Computed values

[rev-vdW-DF2] CH2CHCHC adsorbed on Rh(100) (remark: this method missed its lab check): E_form using CH4 gas and H2 gas as references = 3.04 eV
[rev-vdW-DF2 with HSE06 band edges] Al7BN8 (Cm), Ag interstitial defect, atomically ordered alloy, each species in equilibrium with its pure elemental phase (remark: a lower state may be missing; not checked against measurements): defect formation energy E^f for a mid-gap Fermi level = 4.89 eV, favoured charge state with the Fermi energy at the middle of the band gap = 1 e
[TASK on r²SCAN geometries] In-doped wurtzite CdSe (P6₃mc) with In on 1.39% of the Cd sites (2.4×10²⁰ cm⁻³), ordered doping with neutral centers, lattice parameters constrained to undoped r2SCAN+rVV10 values, excluding spin-orbit coupling (remark: not checked against measurements): number of conduction electrons per impurity atom = 1
[HSE06-D3(BJ)//r²SCAN+rVV10] CrF3(01-12) slab at its fivefold-coordinated site, reaction Cr* + F* + CH4(g) → Cr(CH3)* + HF(g) at a top Cr atom (originally bonded to 5 F), simulation cell with a 1.27 nm² cross-section parallel to the surface (remark: not checked against measurements): ΔE of ligand uptake = 1.91 eV
[DFT (r2SCAN)] an O vacancy with added H near the interface of amorphous Al2O3 on β-Ga2O3(-201), 5.0 Å into the amorphous Al2O3 from interface 1 (remark: one site in one model; the passivant doesn't stay bonded at the defect; this method missed its lab check): oxygen-hydrogen bond length, charge state +3 = 0.991 Å, ω_e of the O-H stretch, charge state +3 = 3213 cm^-1, anharmonic oxygen-hydrogen stretching wavenumber, charge +3 = 2908 cm^-1, harmonic ν(O-D) at q = +3 = 2339 cm^-1, O-D stretch frequency including anharmonicity, defect charge +3 = 2179 cm^-1
[LAK on r²SCAN geometries] amorphous gallium-zinc oxide (1:2 Ga:Zn), Ga atom (bonded to 4 O; 3.76 Å from the defect) at an O vacancy with one H 2.6 Å away (charge -1; as H on metal; the missing O was bonded to 4 Zn; the metals nearest to the vacant site are Zn at 1.5 Å, Zn at 1.6 Å, Zn at 1.8 Å, Zn at 2.1 Å and Zn at 3.5 Å) (remark: such values missed their lab check; a learned potential made the glass; metals trap two of the electrons, and in HSE06 such forms are almost never as stable as charge +1): ⁷¹Ga NMR quadrupolar coupling parameter C_Q = 19.1 MHz
[r²SCAN+rVV10] rock-salt lead selenide, Sn on the Se site (remark: the spin is unsure): unpaired electron count at charge +4 = 0.0, unpaired electron count at charge 0 = 2, on-site magnetic moment of Sn in the 0 charge state, integrated over the PAW sphere = 0.42 Bohr magnetons
[r²SCAN+rVV10] Si(100)-(2×1):H with one H bonded to each Si of every dimer, band of the Si-B stretch of BH bonded to B and Si (mixed with the motion of the slab's own bonds; one mode per cell) at the reacting site after the step Si-H* + B2H6 → Si-B2H5* + H2, cell covering 1.2 square nanometres (remark: the product may have lower forms): harmonic vibrational wavenumber ν̃ = 608 cm^-1, harmonic wavenumber after deuteration (H → D) = 551 cm^-1
[r²SCAN+rVV10] one Si atom on freestanding graphene with a single-ring hole passivated by 6 F atoms, one on each rim atom (remark: barely checked against measurements; a lower state that displaces an atom of the sheet isn't counted): binding energy at the most stable site (relative to the free atom, positive if bound) = 1.41 eV, change in adsorption energy from the pristine sheet to the deepest site, negative if more strongly bound = -0.84 eV
[TASK] extra O atom at an interstitial site near the amorphous HfO2/amorphous InGaZnO4 interface, 0.0 Å deep into amorphous HfO2 (interface 1), Q = +2 bonded to 2 O, Q = -2 bonded to 1 Ga + 1 Hf + 1 Zn (remark: one site in one model; one charge is only metastable; the glass itself may hold the carrier; includes a wider rearrangement of the stack; the defect moves or rebonds away from this site; not converged with the cell's size; its depth differs with its charge; the same calculation in HSE06 missed its lab check): (-1/-2) charge transition level above the a-InGaZnO4 VBM = -0.09 eV
[ωB97X-D3(BJ)] the gas-phase protolysis Ta(CH3O)5 + HI → Ta(CH3O)4I + CH3OH: activation entropy at 298 K and 1 bar relative to the separated reactants on the singlet surface = -156.7 J/(mol K), ZPE(TS) − ΣZPE(isolated reactants) for the singlet path = 4.2 kJ mol⁻¹
[DFT (r2SCAN)] NiAl (CsCl prototype) with Ni replaced by Cu at the Σ5 [001](210) STGB, with 5.45 solute atoms per square nanometre: minimum Cu–Ni separation = 2.47 Å, minimum Cu–Al separation = 2.48 Å, shortest Cu-Cu contact = 2.86 Å, copper solute charge by Bader partitioning = -1.10 e, Δδ_n (normal expansion, relative to clean GB) = 0.07 Å